Simulation summary

formula; system; functional; remark; result
interstitial Si near the interface of HfO2/SiO2 on Si(001); 0.4 Å into the amorphous SiO2 from interface 2, the first interface of SiO2 with HfO2, bonded to 3 O + 1 Si at charge +2, bonded to 3 O + 1 Si at charge 0; r2SCAN; "one site in one model; one charge is only metastable; includes a wider rearrangement of the stack; not converged with the cell's size; the same calculation in HSE06 missed its lab check"; thermodynamic transition level ε(+2/0) relative to the Si valence band maximum 1.23 eV
interstitial H near the Si2N2O/Si(001) interface; 0.5 Å into Si from interface 1, 1 Si bonds at q = +1, 1 Si bonds at q = -1; TASK; "one site in one model; includes a wider rearrangement of the stack; not converged with the cell's size; the same calculation in HSE06 missed its lab check"; thermodynamic transition level ε(+1/-1) relative to the Si valence band maximum 0.44 eV
P_Si–H complex near the Si(001)/Si3N4 interface; distance from interface 1 into the Si: 9.3 Å; r2SCAN; "one site in one model; the passivant doesn't stay bonded at the defect; its depth differs with its charge; the same calculation in HSE06 missed its lab check"; thermodynamic transition level ε(+1/0) relative to the Si valence band maximum 0.12 eV
SiO2 on a Si(001) substrate (model #3); Si dangling bond (backed by three Si, a centre of the Pb family) with added O near the interface, distance from interface 1 into the Si: 0.9 Å; HSE06; "one site in one model; a lower structure may be missing; the passivant also bonds to other atoms; includes a wider rearrangement of the stack; its rebonding leaves an atom further out short of a bond; this method missed its lab check"; thermodynamic transition level ε(+1/0) relative to the Si valence band maximum 0.31 eV